Simulation summary

DD-r²SCAN predicts that nickel incorporated on the aluminum sublattice in α-aluminum(III) oxide (No. 167) (μ_tot(q = +1) = 0 μB, μ_tot(q = 0) = 1 μB) (remark: a lower electronic state was found; such values missed their lab check) has an emission width at 0 K (electron capture at charge +1) of 0.75 eV.